Calculated properties

- TlMoOI4 (C2): rVV10 (remark: not the ground state) magnetic moment per atom 0.14 μB/atom
- (11-20)-oriented CrLaAs2 surface (R-3m), film thickness 4.0 Å: WC magnetic moment per atom 0.75 μB/atom
- TiCoAl2 (R-3m): r²SCAN+rVV10 magnetic moment per atom 0.48 μB/atom
- GaMnMg2N4 (Pmn21): DFT-r2SCAN magnetic moment per atom 0.25 μB/atom